Calculated properties

crystal; system; functional; remark; activation free energy at 25 °C (largest rise from the reactants or any earlier minimum) [kJ/mol]; decadic logarithm of the Eyring–Polanyi rate per bond in s⁻¹ at 25 °C with the pre-formed etchant complex at 1 mol dm⁻³
aqueous oxidation of the Si-H bond of SiH(SiH3)2-H (a cluster model of silicon) by H2O2 with HF; 3 additional explicit water molecules, 1 M preassociated etchant, single-step oxidation; LC-ωPBE-D3(BJ)/SMD//B3LYP-D4; "this method missed its lab check; B3LYP-D4 and ωB97M-V disagree, so the saddle may be misplaced"; 187.3; -20.0